At the r2SCAN level, Al3 Ga2 In3 N5 P3 in Cm, #8 (remark: doubtful: it includes the strain energy of another functional's geometry) shows a formation energy referenced to the Cm phases of In3Ga2Al3P8 and In3Ga2Al3N8 of 227.0 meV atom⁻¹.